Calculated properties

- BaTeSe2 in C222, no. 21: r2SCAN+rVV10 mean Bader charge (Ba) 1.45 e, mean Bader charge (Te) 0.01 e, mean Bader charge (Se) -0.73 e
- IrTeSe in P3m1: r2SCAN+rVV10 mean Bader charge (Ir) -0.11 e, mean Bader charge (Te) 0.32 e, mean Bader charge (Se) -0.22 e
- Ca2LaGa3 in Cmmm, no. 65: r2SCAN mean Bader charge (Ca) 1.31 e, mean Bader charge (La) 1.21 e, mean Bader charge (Ga) -1.28 e
- Sr6Bi2NS in Fm-3m, no. 225: r2SCAN+rVV10 mean Bader charge (Sr) 1.33 e, mean Bader charge (Bi) -2.17 e, mean Bader charge (N) -2.04 e, mean Bader charge (S) -1.59 e
- PrAuSn in P63/mmc, no. 194: r2SCAN mean Bader charge (Pr) 1.61 e, mean Bader charge (Au) -1.18 e, mean Bader charge (Sn) -0.43 e
- CaHfPt in P4/nmm, no. 129: r2SCAN mean Bader charge (Ca) 1.36 e, mean Bader charge (Hf) 1.45 e, mean Bader charge (Pt) -2.81 e
- Mg8AgZn2 in Immm: r2SCAN mean Bader charge (Mg) 1.36 e, mean Bader charge (Ag) -4.09 e, mean Bader charge (Zn) -3.39 e
- TlBaBiBr6 in P-31c, no. 163: r2SCAN+rVV10 mean Bader charge (Tl) 0.72 e, mean Bader charge (Ba) 1.58 e, mean Bader charge (Bi) 1.53 e, mean Bader charge (Br) -0.64 e
- HfRuIrIn in F-43m, no. 216: r2SCAN mean Bader charge (Hf) 1.75 e, mean Bader charge (Ru) -0.82 e, mean Bader charge (Ir) -1.53 e, mean Bader charge (In) 0.60 e
- ScZr2Ir3 in P-3m1, no. 164: r2SCAN mean Bader charge (Sc) 1.63 e, mean Bader charge (Zr) 1.75 e, mean Bader charge (Ir) -1.71 e
- Ca2Rh4AuSb3 in P-4m2, no. 115: r2SCAN mean Bader charge (Ca) 1.45 e, mean Bader charge (Rh) -0.68 e, mean Bader charge (Au) -0.56 e, mean Bader charge (Sb) 0.13 e
- BaO2 in Cmce, no. 64: r2SCAN mean Bader charge (Ba) 1.58 e, mean Bader charge (O) -0.79 e
- BaGaBi2 in P4/mmm, no. 123: r2SCAN+rVV10 mean Bader charge (Ba) 1.15 e, mean Bader charge (Ga) -0.10 e, mean Bader charge (Bi) -0.53 e
- YInS3 in R-3, no. 148: r2SCAN mean Bader charge (Y) 2.05 e, mean Bader charge (In) 1.48 e, mean Bader charge (S) -1.18 e
- MgZnSnSe4 in I-4, no. 82: r2SCAN+rVV10 mean Bader charge (Mg) 1.64 e, mean Bader charge (Zn) 0.80 e, mean Bader charge (Sn) 1.28 e, mean Bader charge (Se) -0.93 e
- Sr6RhPt in P-31c, no. 163: r2SCAN mean Bader charge (Sr) 0.94 e, mean Bader charge (Rh) -3.05 e, mean Bader charge (Pt) -2.60 e
- SnGe3Cl8 in P1, no. 1: r2SCAN+rVV10 mean Bader charge (Sn) 1.34 e, mean Bader charge (Ge) 1.17 e, mean Bader charge (Cl) -0.61 e
- ThTaN3 in Pm-3m, no. 221: r2SCAN mean Bader charge (Th) 2.51 e, mean Bader charge (Ta) 2.71 e, mean Bader charge (N) -1.74 e
- LaZrNbN3 in P21/m, no. 11: r2SCAN mean Bader charge (La) 1.66 e, mean Bader charge (Zr) 2.07 e, mean Bader charge (Nb) 1.60 e, mean Bader charge (N) -1.78 e
- PdAsTe in P213, no. 198: r2SCAN mean Bader charge (Pd) -0.13 e, mean Bader charge (As) 0.04 e, mean Bader charge (Te) 0.09 e
- PdF3 in Pnma, no. 62: r2SCAN mean Bader charge (Pd) 1.67 e, mean Bader charge (F) -0.56 e
- Hf4Fe2Ga5 in P2/m, no. 10: r2SCAN mean Bader charge (Hf) 1.37 e, mean Bader charge (Fe) -1.14 e, mean Bader charge (Ga) -0.64 e
- MgCu4Ge in F-43m, no. 216: r2SCAN mean Bader charge (Mg) 1.62 e, mean Bader charge (Cu) -0.30 e, mean Bader charge (Ge) -0.43 e
- BaRu3Ge6 in Cmcm: r2SCAN mean Bader charge (Ba) 1.29 e, mean Bader charge (Ru) -0.50 e, mean Bader charge (Ge) 0.04 e
- C4H12BrP in P63mc, no. 186: r2SCAN+rVV10 mean Bader charge (C) -0.80 e, mean Bader charge (H) 0.09 e, mean Bader charge (P) 2.88 e, mean Bader charge (Br) -0.79 e
- SrHfF6 in Cmme, no. 67: r2SCAN mean Bader charge (Sr) 1.76 e, mean Bader charge (Hf) 2.93 e, mean Bader charge (F) -0.78 e
- MnIr3 in Cmmm, no. 65: r2SCAN mean Bader charge (Mn) 0.96 e, mean Bader charge (Ir) -0.32 e
- AuZn2Ga in P21/m, no. 11: r2SCAN mean Bader charge (Au) -0.90 e, mean Bader charge (Zn) 0.26 e, mean Bader charge (Ga) 0.38 e
- La6IrGe2 in P-62m, no. 189: r2SCAN mean Bader charge (La) 1.03 e, mean Bader charge (Ir) -2.38 e, mean Bader charge (Ge) -1.91 e
- Mg14FeSn in P-6m2, no. 187: r2SCAN mean Bader charge (Mg) 0.60 e, mean Bader charge (Fe) -3.90 e, mean Bader charge (Sn) -3.08 e
- Y4Ru3Pt in P4/mmm: r2SCAN mean Bader charge (Y) 1.57 e, mean Bader charge (Ru) -1.49 e, mean Bader charge (Pt) -1.80 e
- Ca2Ru3CuGe4 in P-4m2, no. 115: r2SCAN mean Bader charge (Ca) 1.43 e, mean Bader charge (Ru) -0.55 e, mean Bader charge (Cu) -0.08 e, mean Bader charge (Ge) -0.28 e